Computed values

Calculations on HfS₂(0001) [P-3m1] grown on LiI(111) [Fm-3m] with r²SCAN+rVV10 with HSE06 band edges yield a valence band offset (HfS₂ relative to LiI) of -1.36 eV and a conduction band offset (HfS₂ relative to LiI) of -4.48 eV.
With r²SCAN+rVV10, we obtain for Cu₂SiSe₃(010) [Cc]/PbSe(110) [Fm-3m] a work of separation W_sep of 0.55 J m-2, a minimum atom–atom distance between film and substrate of 2.31 Å and an interface dipole Δ of 1.09 eV.
Calculations on P(010) [Cmce]/MoO₃(100) [Pnma] with r²SCAN+rVV10 yield a work of separation W_sep of 0.28 J m-2, a minimum atom–atom distance between film and substrate of 2.98 Å and an interface dipole Δ of -1.96 eV.
Calculations on Os(0001)/MgO(110) with r²SCAN+rVV10 (remark: this method failed a lab check: a work of adhesion's change between two substrates) yield a work of separation W_sep of 2.36 J m-2, a work of adhesion (capped at twice the metal surface energy) of 2.36 J m-2 and a wetting angle of 111 deg.
With DFT-r2SCAN, we obtain for a RhIn/CdTe(110) Schottky contact an interface energy per unit area of 0.76 J m-2.
With DFT-r2SCAN, we obtain for Ir on GaSb(001) an interface energy per unit area of 0.62 J m-2.
With r²SCAN+rVV10, we obtain for Co₂B(211) [I4/mcm]/As₂Te₃(201) [C2/m] a minimum atom–atom distance between film and substrate of 2.28 Å and an interface dipole Δ of 0.37 eV.
Calculations on BaTiO₃(100) [Amm2]/ZnAl₂Se₄(100) [I-4] with r²SCAN+rVV10 yield a minimum atom–atom distance between film and substrate of 3.42 Å.